Calculated properties

Compound & System & Method & Remark & Mean initial-state Ga 1s binding-energy shift (of the 11 bonded to 4 O, relative to the mean of all) [eV] & Mean initial-state Ga 1s binding-energy shift (of the 3 bonded to 5 O, relative to the mean of all) [eV] \\
\hline
amorphous In-Ga-Zn oxide (In:Ga:Zn = 2:1:2) & 14 Ga atoms, defect-free, quenched sample 5 & r2SCAN meta-GGA & not checked against measurements; a learned potential made the glass & 0.03 & -0.12 \\